DFT results

- slab of Ge(111) whose top-layer atoms are each capped with one H, etch step (*Ge)SiH3 + H2O(g) → *GeH + SiH3(OH)(g) (H2O breaking the last Si-Ge back bond), simulation box with 1.25 nm² in-plane area: HSE06-D3(BJ)//r2SCAN+rVV10 (remark: r2SCAN+rVV10 missed its lab check on barriers) E_act (adsorbed reactants → TS) 1.26 eV, E_TS (relative to separated reactants) 1.15 eV, reverse barrier from the adsorbed products 1.58 eV, overall energy barrier (largest increase from any state to a subsequent one, including desorption) 1.26 eV
- β-Si3N4(0001) surface with 6.0 NH2 groups and 6.0 NH groups per nm², etch step (*N)2(*NH)Zr(NH2) + HF(g) + H2O(g) → (*N)2(*NH)ZrF + H2O(g) + NH3(g) (HF replacing NH2, with H2O as the proton's relay; Zr in place of the reacting Si atom; the site also has a dative bond to *NH), simulation box with 1.50 nm² in-plane area: HSE06-D3(BJ)//r2SCAN+rVV10 with a ωB97M-V cluster correction (remark: r2SCAN+rVV10 missed its lab check on barriers; a barrierless path may exist; a higher saddle may lie on the way; the saddle covers only a later part of the step; the saddle may be that of another motion) activation energy relative to an intermediate 0.34 eV, E_TS (relative to separated reactants) -2.13 eV, overall energy barrier (largest increase from any state to a subsequent one, including desorption) 1.10 eV
- hydroxylated α-cristobalite SiO2(101) with 4.9 single silanols per nm², reaction O-H* + V(NMe2)4 → O-V(NMe2)3* + HNMe2 (first ligand exchange), slab model with a 1.63 nm² lateral cell: RPBE//r2SCAN+rVV10 (remark: r2SCAN+rVV10 missed its lab check on barriers; a lower path may exist) barrier height referenced to the adsorbed state 0.25 eV, TS energy vs. separated reactants 0.36 eV, reverse barrier from the adsorbed products -0.14 eV, overall energy barrier including desorption (largest rise from any state to a later one) 0.50 eV
- otherwise clean Si(001)-2×1, reaction SbH2* → SbH* + H* (decomposition of an adsorbed fragment; the group's H moves to a surface Si atom that is three or more bonds from its site, and its Sb atom bonds to a surface Si atom that is bonded to its site) at the two atoms of one dimer (Si-SbH2 and Si-H), 2.36 nm² cell: HSE06-D3(BJ)//r2SCAN+rVV10 (remark: r2SCAN+rVV10 missed its lab check on barriers; a bare dimer is flat rather than buckled in some state; a spin crossing wasn't calculated; its electronic state is in doubt; the forward barrier counts from a state in which a bond has already changed) activation barrier relative to an intermediate 0.74 eV, barrier of the reverse reaction, largest rise from a local minimum to a saddle point 0.75 eV
- unmodified (-111) face of monoclinic-phase HfO2, ligand transfer O* + WOF4 → O-WOF3* + F*, which hands F to a top Hf atom (originally bonded to 6 O), periodic surface cell, 1.31 nm² in area: HSE06-D3(BJ)//r2SCAN+rVV10 (remark: not checked against measurements; a higher saddle may lie on the way; the saddle covers only part of the step; the saddle may be that of another motion) E(TS) − E(adsorbed state) 0.49 eV, E_TS relative to the separated reactants -2.84 eV, activation energy of the reverse reaction 0.17 eV